Simulation summary

The etch step (*O)2SiF2 + PF3(g) → (*O)SiF3 + *OPF2 (PF3 breaking the Si-O back bond; once the site has reacted with 1 HF) on a-SiO₂ surface with OH coverage of 4.1 nm⁻² (Si center, neighbors before reaction F (1.57 Å), F (1.58 Å), O (1.60 Å) and O (1.61 Å), scission of the 1.61 Å bond, 1.45 nm² cell) was studied in transition-state theory on r²SCAN+rVV10 (remark: this method missed its lab check on barriers; one patch of a glass that a learned potential made; one site of one small amorphous model; the surface is metastable, as it has a lower form), where its log₁₀[r(1 Torr, 25 °C)/s⁻¹] for reaction from the gas phase (r per free site) equals -23.8, its log₁₀[r(1 Torr, 250 °C)/s⁻¹] for reaction from the gas phase (r per free site) equals -13.3, its log₁₀[r(1 Torr, 600 °C)/s⁻¹] for reaction from the gas phase (r per free site) equals -7.5, its log base 10 of the per-second reaction rate constant of the adsorbed species at 25 °C equals -21.7, its log base 10 of the per-second reaction rate constant of the adsorbed species at 250 °C equals -7.6 and its log base 10 of the per-second reaction rate constant of the adsorbed species at 600 °C equals -0.1.

Within transition-state theory on rev-vdW-DF2//r²SCAN+rVV10, the reaction SiHCl3(g) → SiCl3* + H* (dissociative adsorption) at two neighbouring atoms of a step's edge (bare Si and bare Si) on otherwise hydrogen-terminated Si(001) 2x1 surface with non-rebonded SB-type steps (4.73 nm² slab cell) (remark: r2SCAN+rVV10 missed its lab check on barriers; a spin crossing wasn't calculated; its electronic state is in doubt) is found to have a log10 of the gas-surface reaction rate in s⁻¹ per free site at a reactant gas pressure of 1 Torr and 400 °C of 2.2, a log10 of the gas-surface reaction rate in s⁻¹ per free site at a reactant gas pressure of 1 Torr and 600 °C of 2.2, a log10 of the gas-surface reaction rate in s⁻¹ per free site at a reactant gas pressure of 1 Torr and 800 °C of 2.2, a log10 of the gas-surface reaction rate in s⁻¹ per free site at a reactant gas pressure of 1 Torr and 1000 °C of 2.2, a log10[k(400 °C)/s⁻¹], starting from the adsorbed state of 10.7 and a log10[k(600 °C)/s⁻¹], starting from the adsorbed state of 11.1.